Computed values

| crystal | space group | system | theory | density of electronic states g(E) within roughly 0.2 eV on either side of the Fermi level [states/eV per atom] |
|---|---|---|---|---|
| lanthanum hydride La2H5 | No. 141 | (110) face, t_film = 5.8 Å | PBEsol | 0.367 |
| Y2Rh2Zn | C2/c | (100) surface, 4.8 Å film | HSE12s | 0.563 |
| intermetallic TiIrPt | No. 194 | (10-10) face, t_film = 11.3 Å | HSE06 | 0.421 |
| intermetallic Au2CuSn4 | No. 12 | (001) face, t_film = 5.9 Å | HSE12 | 0.327 |